1. orthorhombic Ga6PtNi3La [Amm2]: DFT (LDA) (remark: doubtful: it includes the strain energy of another functional's geometry) mixing enthalpy with respect to P-6m2 LaPt4Ga6 and P-6m2 LaNi4Ga6 -2.988 meV atom⁻¹